DFT results

When K2MgH3F in Immm (at 3 GPa) is calculated with r2SCAN+D4 (remark: without LO-TO splitting), the highest Γ-point phonon frequency is 1413 1/cm.

When Al3B2As5 in Imm2, no. 44 (under biaxial strain of +3% in the (100) plane) is calculated with DFT-PBEsol (remark: without LO-TO splitting), the highest Γ-point phonon frequency is 565 1/cm.